First-principles data

| Compound | Case | Theory | Remark | Result |
|---|---|---|---|---|
| gaseous Mo(CO)5(NMe3) | name: pentacarbonyl(trimethylamine)molybdenum | G0W0@ωB97X-D3(BJ)//ωB97X-D3(BJ) | not checked against measurements | ionization energy of occupied level 19, counted from the highest, degenerate levels grouped 23.8 eV; ionization energy of occupied level 20, counted from the highest, degenerate levels grouped 29.6 eV; ionization energy of occupied level 21, counted from the highest, degenerate levels grouped 33.3 eV; ionization energy of occupied level 22, counted from the highest, degenerate levels grouped 34.2 eV |
| gaseous MoO2Cl(NEtMe) | name: chloro(ethylmethylamido)dioxomolybdenum | G0W0@ωB97X-D3(BJ)//ωB97X-D3(BJ) | not checked against measurements | ionization energy of occupied level 19, counted from the highest, degenerate levels grouped 24.4 eV; ionization energy of occupied level 20, counted from the highest, degenerate levels grouped 24.8 eV; ionization energy of occupied level 21, counted from the highest, degenerate levels grouped 27.9 eV; ionization energy of occupied level 22, counted from the highest, degenerate levels grouped 28.5 eV |
| gaseous Zr(NEtMe)2 | name: bis(ethylmethylamido)zirconium | G0W0@ωB97X-D3(BJ)//ωB97X-D3(BJ) | not checked against measurements; a ground state's spin is unsure; spin-contaminated | ionization energy of occupied level 19, counted from the highest, degenerate levels grouped 35.6 eV |
| gaseous Sc(NEtMe)2(OH) | name: bis(ethylmethylamido)(hydroxo)scandium | G0W0@ωB97X-D3(BJ)//ωB97X-D3(BJ) | not checked against measurements | ionization energy of occupied level 19, counted from the highest, degenerate levels grouped 23.6 eV; ionization energy of occupied level 20, counted from the highest, degenerate levels grouped 26.7 eV; ionization energy of occupied level 21, counted from the highest, degenerate levels grouped 29.1 eV; ionization energy of occupied level 22, counted from the highest, degenerate levels grouped 37.8 eV |
| gaseous YCl2(OiPr) | name: dichloro(isopropoxo)yttrium | G0W0@ωB97X-D3(BJ)//ωB97X-D3(BJ) | not checked against measurements | ionization energy of occupied level 19, counted from the highest, degenerate levels grouped 33.8 eV |
| gaseous Rh(iPr-amd)(C2H4) | name: (N,N'-diisopropylacetamidinato)(ethylene)rhodium | G0W0@ωB97X-D3(BJ)//ωB97X-D3(BJ) | not checked against measurements | ionization energy of occupied level 19, counted from the highest, degenerate levels grouped 15.3 eV; ionization energy of occupied level 20, counted from the highest, degenerate levels grouped 16.1 eV; ionization energy of occupied level 21, counted from the highest, degenerate levels grouped 16.6 eV; ionization energy of occupied level 22, counted from the highest, degenerate levels grouped 17.3 eV; ionization energy of occupied level 23, counted from the highest, degenerate levels grouped 18.7 eV; ionization energy of occupied level 24, counted from the highest, degenerate levels grouped 18.9 eV |
| gaseous FeI(CO)3 | name: tricarbonyliodoiron | G0W0@ωB97X-D3(BJ)//ωB97X-D3(BJ) | not checked against measurements; a ground state's spin is unsure | ionization energy of occupied level 19, counted from the highest, degenerate levels grouped 19.6 eV; ionization energy of occupied level 20, counted from the highest, degenerate levels grouped 19.8 eV; ionization energy of occupied level 21, counted from the highest, degenerate levels grouped 20.4 eV; ionization energy of occupied level 22, counted from the highest, degenerate levels grouped 35.7 eV |